When In3Ga2P3As2 [R3m] is calculated with GGA-PBE, the calculated band gap is 0.00 eV.

We ran WC on Co6Pd [C2/m] (-1% equibiaxial strain in (100)) and found that its calculated band gap is 0.00 eV.